DFT results

| formula | case | functional | remark | chemical shift of the O K absorption edge onset vs. the same atom with the defect absent [eV] | O K-edge XANES centroid shift (same atom, with defect minus without) [eV] |
|---|---|---|---|---|---|
| amorphous InGaZnO4 with a low mass density of 5.53 g cm⁻³ | O atom (neighbours Ga at 1.85 Å (which has 4 O), Zn at 2.06 Å (5 O), In at 2.18 Å (5 O); 1.74 Å from the defect) at an O vacancy (charge +2; the missing O was bonded to 2 In and 2 Zn; nearest metals In at 2.0 Å, Zn at 2.5 Å, In at 2.6 Å, Zn at 3.1 Å and Zn at 3.3 Å) | r2SCAN with half a core hole | such values missed their lab check; a learned potential made the glass; includes a lasting rearrangement of the glass | -1.07 | -0.55 |